Calculated properties

NiPbF6 (R-3), (10-10) surface, 6.0 Å film by r²SCAN+rVV10 → total magnetic moment per atom 0.25 μB per atom